Formula; Symmetry; Case; Method; Remark; Result
zinc-blende GaP; F-43m; Zr on Ga's site, in its lowest form at each charge; DD-r2SCAN; not checked against measurements; isotropic principal value of the elastic dipole (positive if it expands the crystal) (charge -1, Fermi level at the valence band top) 7.3 eV
cubic calcium difluoride; -; La-O pair (LaCa–OF), most favourable atomic arrangement for each defect charge; HSE06; not checked against measurements; isotropic principal value of the elastic dipole (positive if it expands the crystal) (charge 0) 5.4 eV
Nb (columbium); -; substitutional Hf (HfNb); RPBE; the same calculation in PBEsol missed its lab check; isotropic principal value of the elastic dipole (positive if it expands the crystal) 4.2 eV
ZnSe (zinc monoselenide); -; Cu-on-Zn substitution (CuZn), most favourable atomic arrangement for each defect charge; DD-r2SCAN; not checked against measurements; isotropic principal value of the elastic dipole (positive if it expands the crystal) (charge -1, Fermi level at the valence band top) -2.0 eV